{"formula": "S substituting for Ir at the coincidence interface of IrAl(110) with Ta-terminated WC-type TaN(0001)", "case": "most stable site, one solute atom per 1.14 nm², matched at 9:16 surface cells, rotated by 5.9°, TaN strained by -0.4% and -4.2%", "xc": "DFT-r2SCAN", "remark": "an idealized interface, with no sites tried inside the TaN", "r_min(S–Al) measured from the solute [angstrom]": 2.40, "r_min(S–Ta) measured from the solute [angstrom]": 2.42, "r_min(S–Ir) measured from the solute [angstrom]": 2.54, "Voronoi volume VV of solute S [Å^3]": 14.6}